DFT results

Si, C_i-B_Si, charge 0, C2v symmetry, local vibrational mode: the 2nd highest of 4 / r2SCAN / harm. freq. 796 cm^-1 / harmonic vibrational frequency (64-site supercell, single k-point) 805 cm^-1 / harmonic vibrational wavenumber after ¹²C → ¹³C isotopic substitution of the defect's C 771 cm^-1